Calculated properties

Mg-Sc-Pd-Au compound Mg3Sc3Pd2Au (space group No. 189), (10-10) facet, 6.2 Å thin film
functional: HSE12
work function: 3.37 eV

Hf2TiSiO8 (space group I-4m2), In substituting for Si, 1 in 4
functional: LDA
remark: doubtful: it includes the strain energy of another functional's geometry
substitution energy: 7.87 eV

CrSCl (space group No. 59), atomically thin sheet, 1L
functional: r2SCAN+rVV10
cleavage energy: 0.26 J/m²

cobalt chloride CoCl3 (space group No. 162), atomically thin sheet, 4 layers thick
functional: rVV10
ionization potential: 6.69 eV

ZrV2Te6, Bi substituting for Te (next to 2 V and 1 Zr) in a sheet, 1 in 18
functional: HSE06
remark: doubtful: it includes the strain energy of another functional's geometry
substitution energy: 0.94 eV

Ba-Sr-Mg compound Ba2SrMg (space group No. 123), calcium incorporated on the magnesium sublattice (Ca_Mg), sublattice concentration 1/8
functional: r2SCAN+SOC
density of states within about 0.4 eV of the Fermi level: 1.226 states/eV per atom

Ag-Ru compound AgRu (space group No. 166), (11-20) facet, 6.8 Å thin film
functional: r2SCAN
density of states within about 0.2 eV of the Fermi level: 1.099 states/eV per atom

HfZrS2Se2 (space group No. 8), atomically thin sheet, 1L
functional: r2SCAN+D3(BJ)
hole mass (harmonic mean over directions): 0.232 m_e

Ti-Bi compound Ti7Bi (space group No. 139), neutral titanium-on-bismuth antisite defect (Ti_Bi), 32 atoms/cell
functional: LDA
density of states within about 0.4 eV of the Fermi level: 1.448 states/eV per atom

Li9SbAs2 (space group No. 71)
functional: r2SCAN
volume: 15.4 Å³ per atom

BaIrSbO6 (space group P312), (11-20) surface, 5.3 Å film
functional: BLYP
largest spin moment on one atom: 0.000 μB

tetragonal SnO, phosphorus incorporated on the tin sublattice (P_Sn), sublattice concentration 1/16
functional: r2SCAN+rVV10
substitution energy: 1.30 eV

Pt7In (space group Fm-3m), Ge substituting for In, 1 in 4
functional: vdW-DF-cx
remark: doubtful: it includes the strain energy of another functional's geometry
substitution energy: 0.21 eV

Ba4PI5 (space group No. 2), chlorine incorporated on the iodine sublattice (Cl_I) (site 3 of 3), sublattice concentration 1/15
functional: HSE06
substitution energy: -0.97 eV

Rb2AgCrCl6 (space group R-3), Br substituting for Cl, 1 in 18
functional: PBEsol+DMFT
largest lasting moment of a d shell in the paramagnet: 3.146 μB
largest instantaneous moment of a d shell: 3.308 μB

MgO (space group Fm-3m), Cr substituting for Mg, 1 in 27
functional: AM05
net spin moment of the cell: 4 μB
largest spin moment on one atom: 3.444 μB